According to DFT-r2SCAN, the (0001) surface of Pt2TeSe (R3m) has a surface formation energy of 0.1 J m⁻². At the DFT-r2SCAN level, the (11-20) surface of Nb4As3Se (P-6m2) shows a surface formation energy of 1.8 J m⁻². At the DFT-r2SCAN level, the (11-20) surface of Sr3Mg6Sn2Si3 (P63/m) shows a surface formation energy of 0.7 J m⁻². According to r2SCAN+rVV10, the (010) surface of BeGaAsTe (Pmn21) has a surface formation energy of 0.5 J m⁻². At the r2SCAN+rVV10 level, the (110) surface of LiBeP (F-43m) shows a surface formation energy of 0.7 J m⁻². At the DFT-r2SCAN level, the (10$\bar{1}$3) surface plane of wurtsalt ZrZnN$_{2}$ (remark: may be polar) shows a surface formation energy of 1.6 J m⁻². At the DFT-r2SCAN level, the (11$\bar{2}$1) surface plane of trigonal ordered CdTe$_{0.25}$S$_{0.75}$ (P3m1, no. 156) shows a surface formation energy of 0.4 J m⁻². According to DFT-r2SCAN, the (01-18) surface of BeAlAsTe (R3m) has a surface formation energy of 0.7 J m⁻². According to r2SCAN+rVV10, the (100) surface plane of tetragonal LaSbSe (P4/nmm, no. 129) has a surface formation energy of 0.8 J m⁻². At the DFT-r2SCAN level, the (001) surface plane of tetragonal Bi$_{2}$SnCa (I$\bar{4}$2d, no. 122) (remark: perhaps lowered by a distortion) shows a surface formation energy of 0.2 J m⁻². At the DFT-r2SCAN level, the (001) surface plane of orthorhombic NaC$_{6}$ (Immm, no. 71) shows a surface formation energy of 0.1 J m⁻². According to r2SCAN+rVV10, the (110) surface plane of tetragonal ordered K$_{0.5}$Na$_{0.5}$AlTe$_{2}$ (P4/mcc, no. 124) has a surface formation energy of 0.3 J m⁻². According to DFT-r2SCAN, the (110) surface plane of tetragonal ordered Mg$_{0.875}$Zn$_{0.125}$O (P4/mmm, no. 123) has a surface formation energy of 1.1 J m⁻². At the DFT-r2SCAN level, the (011) surface plane of triclinic Sc$_{4}$Ca$_{2}$O$_{7}$ (P$\bar{1}$, no. 2) shows a surface formation energy of 1.0 J m⁻². At the r2SCAN+rVV10 level, the (312) surface plane of tetragonal SnBeLi$_{2}$Te$_{4}$ (I$\bar{4}$, no. 82) shows a surface formation energy of 0.5 J m⁻². At the DFT-r2SCAN level, the (10$\bar{1}$2) surface plane of hexagonal PbSr$_{2}$ (P6$_{3}$/mmc, no. 194) (remark: perhaps lowered by a distortion) shows a surface formation energy of 0.6 J m⁻².